Formula  Symmetry  Case  Method  Remark  Result
gas-phase dissociation ScCl3(SMe2)⁻ → ScCl2(SMe2)⁻ (as loosely held pieces) + Cl  -  -  ωB97M-V//ωB97X-D3(BJ)  not checked against measurements  dissociation energy D_0 5.58 eV
SiO2(101) (α-cristobalite, single SiOH: 4.9 nm⁻²)  -  C atom (in CH3Cl3W; bonded to 3 H and W) of the adsorbed product of the step O-WCl4* + AlMe3 → O-WMeCl3* + AlMe2Cl (earlier: WCl5 binds at O-H and loses Cl as HCl), θ = 0.61 nm⁻²  r²SCAN ΔSCF on r²SCAN+rVV10 geometries  its lab check passed, but had no case like this; the product may have lower forms  EB(C 1s) (adsorbate-free surface E_vac = 0, calibrated to one experimental line) 289.52 eV
a single Na adatom on bare MgO(100)  -  -  transition-state theory on r²SCAN+rVV10  this method missed its lab check on barriers; only a scale, as the barrier is under 3 kT  rate constant k_hop(400 °C) per path, easiest direction 3.9e+11 s⁻¹
amorphous oxide of In and Ga in the atomic ratio 1:5  -  O atom (of a hydroxyl; neighbours Ga at 1.89 Å (which has 4 O), Ga at 2.03 Å (6 O); H at 0.974 Å; 0.97 Å from the defect) at interstitial H (charge +1; as a hydroxyl; nearest metals Ga at 2.3 Å, Ga at 2.5 Å, Ga at 2.5 Å, Ga at 2.7 Å and Ga at 3.2 Å)  r²SCAN with a full core hole  such values missed their lab check; a learned potential made the glass  O K-edge NEXAFS onset shift referenced to the same atom without the defect 1.89 eV; shift of the intensity-weighted mean energy of the O K-edge absorption vs. the same atom with the defect absent 0.78 eV
Hf on Mo's site in amorphous MoN  -  mean over sites  r²SCAN  not checked against measurements; a learned potential made the glass  ΔE_sub, reference: bulk Hf, bulk Mo -2.00 eV
ZrSiO4  I41/amd  Al on Si's site next to a vacancy of O, in its lowest form at each charge  HSE06  not checked against measurements  (+/0) donor level above the valence band 3.94 eV; pressure coefficient of ε(+1/0) − EV -11 meV/GPa; ∂(E_CBM − ε(+1/0))/∂P 38 meV/GPa
tetragonal SrTiO3  I4/mcm  Mo on Ti's site, charge 0, spin 1, about C4h symmetry, nucleus: Mo with 6 O at 1.96 to 2.02 Å, part of the defect and with the most spin  PBEsol on HSE06 geometries  transition-metal guests' couplings missed their lab check; some of the distortion may be the host's own; the orbital term is left out, and may be large  ⁹⁵Mo Fermi-contact hyperfine constant 40.0 MHz; molybdenum-95 axial hyperfine coupling b (A∥ = a + 2b) -9.72 MHz
sphalerite-type CdTe  -  P-As pair (P_Te–As_Te), charge +2, C1 symmetry, local vibrational mode: the 3rd highest of 5 found about its light atoms  PBEsol at r²SCAN's lattice  the defect has a further local mode, which wasn't calculated  harmonic wavenumber for a supercell of 64 lattice sites with single-k-point sampling 272 cm^-1
second transition state in the aqueous oxidation of the Si-Si bond of Si(OH)3-SiH2OH (a cluster model of silicon) by peracetic acid  -  3 further explicit waters, etchant at 1 mol/L, multistep oxidation; at this point: Si-O forms, Si-Si breaks and O-O breaks  B3LYP-D4/C-PCM  -  interatomic distance r(Si-Si) for the bond to the departing group 2.409 Å; imag. freq. (abs. value) 412 cm^-1; length of the forming Si–O bond 2.274 Å; angle θ between the incipient bond and the bond to the leaving group (LG) 46 °
amorphous Ga-Zn oxide (Ga:Zn = 1:5)  -  O atom (bonded to 4 Zn; 3.64 Å from the defect) at an O vacancy (charge +2; the missing O was bonded to 1 Ga and 2 Zn; nearest metals Ga at 2.4 Å, Zn at 2.7 Å, Zn at 2.7 Å, Zn at 2.7 Å and Zn at 2.8 Å)  LAK on r²SCAN geometries  such values missed their lab check; a learned potential made the glass  ¹⁷O NMR quadrupolar coupling parameter C_Q -1.42 MHz
non-crystalline In–Ga–Zn oxide with [In]:[Ga]:[Zn] = 2:1:1  -  O atom (neighbours Zn at 1.89 Å (which has 4 O), Zn at 1.89 Å (4 O), In at 2.06 Å (5 O)), defect-free, melt-quenched sample 7, broadened by 1 eV, energy scale aligned to the experimental peak of ZnO  LAK with a full core hole on r²SCAN geometries  such values missed their lab check; a learned potential made the glass  photon energy at which the O K-edge absorption cross section first reaches 0.25 Mb 531.56 eV; centre of gravity of the oxygen K-edge X-ray absorption spectrum over 528–548 eV 538.57 eV; oxygen K-edge absorption peak energy (1st of 3 peaks) 534.7 eV; energy of the 2nd of 3 maxima in the oxygen K-edge X-ray absorption spectrum 537.6 eV; hν at O K-edge XAS peak 3 of 3 540.1 eV
wurtzite GaN  #186  F-P pair (F_i–P_N), net magnetization 0 μB (q = +1), 1 μB (q = 0)  DD-r²SCAN + one-dimensional multiphonon theory with HSE06 coupling  one charge is never the lowest (negative U); one vibration describes it poorly; other routes probably dominate; such values missed their lab check badly, and real capture can be far faster  electron capture cross section by direct multiphonon emission at 300 K for the defect in charge state +1 1.3e-15 cm²
cubic ScAl  #221  Cd diffusing by the vacancy mechanism, replacing aluminum, with an aluminum-site vacancy as its partner  r²SCAN  this method missed its lab check; the whole cell distorts, so it may depend on the cell's size; an upper bound  Q at fixed vacancy concentration 2.77 eV
ferroelectric Pca2_1 Hf0.5Zr0.5O2(001) film sandwiched between Cr(110) electrodes under short-circuit conditions  -  8 cation planes thick, ordered alloy, bcc Cr strained to fit the film, abrupt single-domain model, polarization counted from cubic fluorite, polarized from bottom to top, with one O moved from the film's outermost layer into the electrode at the top interface, one per 79 Å², neutral cell, planes counted from the interface that the polarization points away from  r²SCAN+rVV10  not checked against measurements; the electrode is strained by up to 5.4%  mean cation Bader charge q_Bader in cation plane 1 2.44 e; mean cation Bader charge q_Bader in cation plane 2 2.67 e; mean cation Bader charge q_Bader in cation plane 3 2.67 e; mean cation Bader charge q_Bader in cation plane 4 2.67 e; mean cation Bader charge q_Bader in cation plane 5 2.67 e; mean cation Bader charge q_Bader in cation plane 6 2.67 e
non-crystalline In–Ga–Zn oxide with [In]:[Ga]:[Zn] = 1:3:6  -  O atom (bonded to 1 In, 1 Ga and 1 Zn at 1.85 to 2.01 Å), defect-free, melt-quenched sample 7  r²SCAN with semicore states  such values missed their lab check; a learned potential made the glass  ¹⁷O NMR quadrupolar coupling parameter C_Q 5.06 MHz
amorphous In-Ga-Zn oxide (In:Ga:Zn = 2:3:1)  -  O atom (of a hydroxyl; neighbours Ga at 1.88 Å (which has 4 O), In at 2.15 Å (6 O); H at 0.975 Å; 0.98 Å from the defect) at interstitial H (charge +1; as a hydroxyl; nearest metals Ga at 2.4 Å, Ga at 2.6 Å, In at 2.7 Å, Ga at 2.8 Å and Ga at 3.0 Å)  LAK ΔSCF on r²SCAN geometries  a learned potential made the glass; without the cell's charged background, about 0.2 eV higher per unit of positive charge  O 1s core-level binding energy shift relative to the O average in the defect-free film 1.86 eV
reactant complex of the gas-phase abstraction Al(CH3CH(CH3)O)(CH3)2 + Cl → Al(CH3CH(CH3)O)(CH2)(CH3) + HCl  -  S = 1/2  PW6B95-D3(BJ)//ωB97X-D3(BJ)  not checked against measurements  enthalpy change from the free reactants at 298 K -196.7 kJ mol⁻¹
fluorinated rutile GeO2(110) with 5.6 terminal and 5.6 bridging F per nm²  -  etch step *GeF + HCl(g) → *GeF-Cl + H (on 1 O) (HCl splitting its H-Cl bond), periodic slab with a lateral area of 1.07 nm²  r²SCAN+rVV10  not checked against measurements; sensitive to the slab's thickness  adsorption energy E_ads before reaction (negative = exothermic) -0.28 eV
Al4Sb3As  P-43m  K on Al's site, an ordered alloy  HSE06  spin-orbit coupling matters here, and is left out  (-/2-) double acceptor level above the valence band 0.80 eV; (-/2-) double acceptor level below the conduction band 0.62 eV
H interstitial defect in a low-density amorphous InGaZnO4 network (5.53 g cm⁻³)  -  charge +1, hydroxyl O bonded to Ga at 1.90 Å and Zn at 2.10 and 2.13 Å, next O at 1.83 Å from H  r²SCAN  a learned potential made the glass; this method's wavenumbers just missed their lab check  harmonic wavenumber of the O–H stretching mode 3196 cm^-1; interatomic distance of the O–H bond 0.993 Å; Bader charge on H 0.62 e
the aqueous cleavage of the Ti-O bond of Ti(OH)3-OTi(OH)3 (a cluster model of TiO2) by H3PO4  -  1 further explicit water, etchant at 1 mol/L, an alternative to the lowest path found, a path on which the metal first binds the new group  ωB97M-V/SMD//B3LYP-D4  this method missed its lab check; the metal has fewer neighbors than in many solids, so may react far more easily than its film; the metal may hold too few waters; ωB97M-V's barriers on metals are below measured ones; forms with a further bridge, which can be much lower, were left out  activation free energy at 25 °C (largest rise from the reactants or any earlier minimum) 50.6 kJ mol⁻¹
cubic NiAl  #221  random distribution of Ge on the Al sublattice, concentration 50% on the aluminum sublattice, 25.0 per 100 sites overall  r²SCAN on PBEsol geometries  -  density of states at the Fermi level 0.31 states/(eV atom)
Fe_Mo–V_Te complex in free-standing monolayer 2H-MoTe2  -  -  r²SCAN+rVV10  not checked against measurements  binding energy Eb for neutral defects (isolated defects minus complex) 1.08 eV
beta-Si3N4  -  Hf-Ge pair (Hf_Si–Ge_Si), most favourable atomic arrangement for each defect charge  HSE06  the pair may not be bound; its two charges lie on unlike sites or axes; not checked against measurements  thermodynamic transition level ε(0/-2) relative to the valence band maximum at a hydrostatic volumetric strain of -1.5% 4.379 eV; thermodynamic transition level ε(0/-2) relative to the valence band maximum at a hydrostatic volumetric strain of +1.5% 4.372 eV; defect level E(0/-2) − Ev, (001) biaxial strain of -2% 4.642 eV; defect level E(0/-2) − Ev, (001) biaxial strain of +2% 4.100 eV; Fermi level above EV at which the stable charge state changes between 0 and -2, for the lowest-energy defect orientation at -1% strain under uniaxial stress along [100] 4.389 eV; Fermi level above EV at which the stable charge state changes between 0 and -2, for the lowest-energy defect orientation at +1% strain under uniaxial stress along [100] 4.322 eV